Simulation summary

Crystal  Space group  System  Functional  Remark  Calculated gap at face [eV]
CrSb(PO₄)₂(101̄) slab  P2₁/m  O-terminated, with 2 O beneath  r²SCAN+U  -  2.35
BaCuScS3  Cmcm  (011) surface, ending in Cu over 2 S  r2SCAN  -  0.61
GdScO3  Pnma  (100) surface, ending in 2 O over GdO  r2SCAN  -  3.78
BaGdAuSe₃(010) slab  Cmcm  terminated by a half-occupied layer of Ba, with 2 Se beneath  r²SCAN+rVV10  -  1.20
Na₃VOS₃(100) slab  Cmc2₁  Na-terminated, with S beneath  r2SCAN  -  2.07
HfV₂O₆(010) slab  C2/m  HfV₂O₆-terminated, with HfV₂O₆ beneath  r²SCAN+U  -  1.41
Ca₂NiN₂(101) slab  I4/mmm  Ca-terminated, with N beneath  r2SCAN  -  0.93
Cd₃O₂S(010) slab  Cc  CdO-terminated, with S beneath  r2SCAN  -  0.42
CaCu₂O₃(001) slab  Pmmn  Ca-terminated, with O beneath  r2SCAN  The ionisation energy lies outside the usual range, so it may be wrong  0.69
Ag₂HgSiTe₂Se₂(100) slab  C2  Ag-terminated, with Te beneath  r²SCAN+rVV10  -  0.58
Ga₂SnO₄(100) slab  Ama2  terminated by a half-occupied layer of SnO, with O beneath  r2SCAN  -  3.49
C16H12CoN6S2  C2/c  (201) surface, ending in H over S (out of C2HNS), H (out of C2HNS), C (out of CH), C2H, H (out of CHN), half a plane of H2N2, CN (out of CHN), C, H (out of CH), C, H, C2NS (out of C2HNS), Co, C2HN (out of C2HNS) and C  r²SCAN+rVV10  -  0.91
BiInTe(100) slab  Pnma  InTe-terminated, with Bi beneath  r²SCAN+rVV10  -  0.76
strontium tin oxide (SrSnO₃)  Imma  (121) surface, terminated by 2 O, with O beneath  r2SCAN  -  1.89
Ag₂CuAsS₄(110) slab  I4̄  terminated by a half-occupied layer of AgCu, with S beneath  r2SCAN  -  0.59
La₃CoGaS₇(101̄0) slab  P6₃  S-terminated, with S and La beneath  r2SCAN  -  0.82